crystal; space group; case; theory; strain normal to the (001) plane [%]
PbSnO2; P4/nmm; -0.8% isotropic strain within the (001) plane; PBE+D3(BJ); 0.865
MnFeNi6; P4/mmm; +0.8% isotropic strain within the (001) plane; LDA; -0.952